Simulation summary

At the r2SCAN+rVV10 level, an N atom (bonded to 2 C and Al; accepting an H bond from O) of intact adsorbed Al(NMe2)3 on a-HfO2 with OH coverage of 6.7 nm⁻² (θ = 0.84 nm⁻²) (remark: one small patch, and a learned potential made the glass; at best metastable, as a reacted form is lower) shows a nitrogen–carbon bond length of 1.46 Å, a nitrogen–aluminum bond length of 1.87 Å, a H···acceptor distance of the hydrogen bond accepted from O of 1.54 Å and a z − z(top heavy atom of the adsorbate-free surface) of 0.3 Å.

According to r2SCAN+rVV10, an N atom (in C8H20N2OTa; bonded to C and Ta) of the adsorbed product of the step O-Ta(NtBu)(NEt2)2* + H2O → O-Ta(NtBu)(NEt2)(OH)* + HNEt2 (earlier: Ta(NtBu)(NEt2)3 binds at O-H and loses NEt2 as HNEt2) on amorphous Ta2O5 with 4.7 OH per nm² (coverage 0.79 per nm²) (remark: one small patch, and a learned potential made the glass; the surface is metastable, as it has a lower form; the product may have lower forms) has a nitrogen–carbon bond length of 1.44 Å, a nitrogen–tantalum bond length of 1.78 Å and a z − z(top heavy atom of the adsorbate-free surface) of 0.3 Å.

At the r2SCAN+rVV10 level, an N atom (bonded to 2 C and Sb) of intact adsorbed Sb(NMe2)3 on pristine Cu(111) (θ = 1.14 nm⁻²) shows a nitrogen–carbon bond length of 1.44 Å, a nitrogen–antimony bond length of 2.04 Å and a z − z(top heavy atom of the adsorbate-free surface) of 3.7 Å.

According to r2SCAN+rVV10, an N atom (in C6H18N3Ti; bonded to 2 C and Ti; one of 2 alike) of the adsorbed product of the step Ti(NMe2)4 → Ti(NMe2)3* + NMe2* on pristine Ni(111) (θ = 1.20 nm⁻²) (remark: the product may have lower forms) has a nitrogen–carbon bond length of 1.45 Å, a nitrogen–titanium bond length of 1.93 Å and a z − z(top heavy atom of the adsorbate-free surface) of 3.4 Å.